Simulation summary

compound & symmetry & case & theory & remark & ⁹¹Zr Fermi contact term A_iso [MHz] \\
\hline
monoclinic ZrO2 & - & Cu(Zr), charge 0, spin 1/2, about C1 symmetry, nucleus: Zr with 7 O at 2.05 to 2.28 Å, 2.11 Å from the atom with the most spin & DD-PBE0 on HSE06 geometries & hardly checked against measurements for such a metal; the isotropic part is numerically unsure by about 3 MHz; the isotropic part lacks core polarization & 11.0 \\
ordered Hf0.5Zr0.5O2 & Pc & N(O), polar orthorhombic phase, Hf and Zr in alternate (001) planes, charge 0, spin 1/2, on the O site with 2 Hf and 1 Zr at a mean 2.11 Å, about C1 symmetry, nucleus: Zr with 6 O at 2.04 to 2.29 Å and 1 N at 2.20 Å, 2.2 Å from the atom with the most spin & PBEsol on HSE06 geometries & this charge is never the stable one; the isotropic part is numerically unsure by about 3 MHz; the isotropic part lacks core polarization & 7.80 \\